DFT results

According to DFT (r2SCAN), SmNiGa₂ (Cmmm) has a plasma frequency ωp of 4.69 eV, an rms band velocity at the Fermi level of 5.49 ×10⁵ m/s, a ρ·λ of 12.6 ×10⁻¹⁶ Ω m², a lowest free-carrier plasma energy of 2.34 eV, a largest principal value of ωp of 5.70 eV and a resistivity scaling figure of merit ρλ for the best axis of 8.35 ×10⁻¹⁶ Ω m².

At the DFT (r2SCAN) level, FePd₆Au₅ (Cmmm) shows a plasma frequency ωp of 4.84 eV, an rms band velocity at the Fermi level of 5.90 ×10⁵ m/s, a ρ·λ of 15.0 ×10⁻¹⁶ Ω m², a lowest free-carrier plasma energy of 4.53 eV, a largest principal value of ωp of 5.01 eV and a resistivity scaling figure of merit ρλ for the best axis of 13.4 ×10⁻¹⁶ Ω m².